formula	space group	system	functional	result
Pt3Ni2	I4/mmm	(1 0 5) face, slab: large	r2SCAN	energy of hydrogen adsorption with the regularized-restored SCAN (r²SCAN) functional -0.51 eV; energy of sulfur adsorption with the regularized-restored SCAN (r²SCAN) functional -1.71 eV; r2SCAN-calculated ΔΔE_ads(H − S) 1.20 eV
Pd5Si	C2/m	-	r2SCAN	energy of hydrogen adsorption with the regularized-restored SCAN (r²SCAN) functional -0.57 eV
CoNi3Ge4	P21/m	(012) surface	r2SCAN	energy of hydrogen adsorption with the regularized-restored SCAN (r²SCAN) functional -0.29 eV
Pt3Ge	I4/mcm	(1 0 1) face	r2SCAN	energy of hydrogen adsorption with the regularized-restored SCAN (r²SCAN) functional -0.61 eV; energy of oxygen adsorption with the regularized-restored SCAN (r²SCAN) functional 1.24 eV; r2SCAN-calculated ΔΔE_ads(H − O) -1.86 eV
Rh13Pt3	Amm2	(111) surface	r2SCAN	energy of hydrogen adsorption with the regularized-restored SCAN (r²SCAN) functional -0.683 eV; r2SCAN Ead(CO) -2.25 eV; atomic hydrogen adsorption energy minus CO adsorption energy from the r²SCAN meta-GGA 1.56 eV
Pt5Ge2	C2/c	(1 0 0) face	r2SCAN	energy of hydrogen adsorption with the regularized-restored SCAN (r²SCAN) functional -0.30 eV; energy of oxygen adsorption with the regularized-restored SCAN (r²SCAN) functional 1.32 eV; r2SCAN-calculated ΔΔE_ads(H − O) -1.62 eV
ZrTaN	P4/nmm	(001) surface	r2SCAN	energy of hydrogen adsorption with the regularized-restored SCAN (r²SCAN) functional 0.20 eV; r2SCAN Ead(OH) -0.931 eV; atomic hydrogen adsorption energy minus OH adsorption energy from the r²SCAN meta-GGA 1.13 eV
TiPd5Ge	P4/mmm	(001) surface	r2SCAN	energy of hydrogen adsorption with the regularized-restored SCAN (r²SCAN) functional -0.44 eV; energy of sulfur adsorption with the regularized-restored SCAN (r²SCAN) functional -1.701 eV; r2SCAN-calculated ΔΔE_ads(H − S) 1.26 eV
Mo2Pr2C3	P21/c	(0 1 1) face	r2SCAN	energy of hydrogen adsorption with the regularized-restored SCAN (r²SCAN) functional -1.18 eV; r2SCAN Ead(OH) -2.529 eV; atomic hydrogen adsorption energy minus OH adsorption energy from the r²SCAN meta-GGA 1.35 eV
BaCu3O4	Cmmm	(001) surface	r2SCAN	energy of hydrogen adsorption with the regularized-restored SCAN (r²SCAN) functional -0.44 eV; energy of sulfur adsorption with the regularized-restored SCAN (r²SCAN) functional 0.67 eV; r2SCAN-calculated ΔΔE_ads(H − S) -1.11 eV
Zr5HfN3	Cmmm	-	r2SCAN	energy of hydrogen adsorption with the regularized-restored SCAN (r²SCAN) functional -1.37 eV
Nb3Se4	P63/m	(10-10) surface	r2SCAN	energy of hydrogen adsorption with the regularized-restored SCAN (r²SCAN) functional -1.00 eV; energy of chlorine adsorption with the regularized-restored SCAN (r²SCAN) functional -3.05 eV; r2SCAN-calculated ΔΔE_ads(H − Cl) 2.05 eV
Al2Hf5C3	R-3m	(0001) face	r2SCAN	energy of hydrogen adsorption with the regularized-restored SCAN (r²SCAN) functional -1.57 eV
Pd5BiSe	P4/mmm	(001) surface	r2SCAN	energy of hydrogen adsorption with the regularized-restored SCAN (r²SCAN) functional -0.45 eV; r2SCAN Ead(CO) -1.208 eV; atomic hydrogen adsorption energy minus CO adsorption energy from the r²SCAN meta-GGA 0.75 eV
Rh3Pr2Si	R-3m	-	r2SCAN	energy of hydrogen adsorption with the regularized-restored SCAN (r²SCAN) functional -0.96 eV; energy of sulfur adsorption with the regularized-restored SCAN (r²SCAN) functional -3.178 eV; r2SCAN-calculated ΔΔE_ads(H − S) 2.22 eV
Mn5B3	I4/mcm	(001) surface	r2SCAN	energy of hydrogen adsorption with the regularized-restored SCAN (r²SCAN) functional -0.81 eV; energy of sulfur adsorption with the regularized-restored SCAN (r²SCAN) functional -2.46 eV; r2SCAN-calculated ΔΔE_ads(H − S) 1.65 eV
InPd2Ho2	P4/mbm	(2 0 1) face	r2SCAN	energy of hydrogen adsorption with the regularized-restored SCAN (r²SCAN) functional -0.61 eV; r2SCAN Ead(OOH) 1.674 eV; atomic hydrogen adsorption energy minus OOH adsorption energy from the r²SCAN meta-GGA -2.29 eV
Pd6Ag3Sb	P21/m	-	r2SCAN	energy of hydrogen adsorption with the regularized-restored SCAN (r²SCAN) functional -0.63 eV; energy of sulfur adsorption with the regularized-restored SCAN (r²SCAN) functional -1.351 eV; r2SCAN-calculated ΔΔE_ads(H − S) 0.72 eV
Zr2Hf2O	P4/mmm	(1 0 0) face	r2SCAN	energy of hydrogen adsorption with the regularized-restored SCAN (r²SCAN) functional -0.93 eV; energy of sulfur adsorption with the regularized-restored SCAN (r²SCAN) functional -4.30 eV; r2SCAN-calculated ΔΔE_ads(H − S) 3.37 eV
TmCuAl	P-62m	(11-21) surface	r2SCAN	energy of hydrogen adsorption with the regularized-restored SCAN (r²SCAN) functional -0.93 eV; r2SCAN Ead(CH3) -0.08 eV; atomic hydrogen adsorption energy minus CH3 adsorption energy from the r²SCAN meta-GGA -0.85 eV
MoCeN2	Pnma	-	r2SCAN	energy of hydrogen adsorption with the regularized-restored SCAN (r²SCAN) functional -1.12 eV
IrCo2Sc5	I4/mcm	(1 0 2) face	r2SCAN	energy of hydrogen adsorption with the regularized-restored SCAN (r²SCAN) functional -1.11 eV; r2SCAN Ead(CH3) -0.39 eV; atomic hydrogen adsorption energy minus CH3 adsorption energy from the r²SCAN meta-GGA -0.72 eV
alpha-cobalt	P63/mmc	(0001) face	r2SCAN	energy of hydrogen adsorption with the regularized-restored SCAN (r²SCAN) functional -0.594 eV
MnCaC	P42/nnm	(1 1 2) face, slab: large	r2SCAN	energy of hydrogen adsorption with the regularized-restored SCAN (r²SCAN) functional -0.95 eV; energy of nitrogen adsorption with the regularized-restored SCAN (r²SCAN) functional -1.74 eV; r2SCAN-calculated ΔΔE_ads(H − N) 0.79 eV
Gd3Ni6Ga2	Im-3m	(110) surface	r2SCAN	energy of hydrogen adsorption with the regularized-restored SCAN (r²SCAN) functional -1.011 eV; r2SCAN Ead(CO) -2.48 eV; atomic hydrogen adsorption energy minus CO adsorption energy from the r²SCAN meta-GGA 1.47 eV
cubic Laves phase Be2Ta	-	(1 1 1) face	r2SCAN	energy of hydrogen adsorption with the regularized-restored SCAN (r²SCAN) functional -1.01 eV; r2SCAN Ead(OH) -1.854 eV; atomic hydrogen adsorption energy minus OH adsorption energy from the r²SCAN meta-GGA 0.84 eV
Mn4FeGe	P-6m2	(0001) surface, slab: large	r2SCAN	energy of hydrogen adsorption with the regularized-restored SCAN (r²SCAN) functional -0.26 eV; energy of chlorine adsorption with the regularized-restored SCAN (r²SCAN) functional -1.78 eV; r2SCAN-calculated ΔΔE_ads(H − Cl) 1.51 eV
Hf2Ge	I4/mcm	-	r2SCAN	energy of hydrogen adsorption with the regularized-restored SCAN (r²SCAN) functional -1.29 eV
SnNb2B	P63/mmc	(10-10) face, slab: large	r2SCAN	energy of hydrogen adsorption with the regularized-restored SCAN (r²SCAN) functional -0.38 eV
ZnCo5Mn4	P4/mmm	(0 0 1) face	r2SCAN	energy of hydrogen adsorption with the regularized-restored SCAN (r²SCAN) functional -0.63 eV; energy of sulfur adsorption with the regularized-restored SCAN (r²SCAN) functional -3.20 eV; r2SCAN-calculated ΔΔE_ads(H − S) 2.57 eV
Nb14S5	Pnma	(100) surface	r2SCAN	energy of hydrogen adsorption with the regularized-restored SCAN (r²SCAN) functional -1.13 eV
perovskite calcium iridate	-	(0 1 0) face	r2SCAN	energy of hydrogen adsorption with the regularized-restored SCAN (r²SCAN) functional -0.85 eV; r2SCAN Ead(CH3) -0.01 eV; atomic hydrogen adsorption energy minus CH3 adsorption energy from the r²SCAN meta-GGA -0.84 eV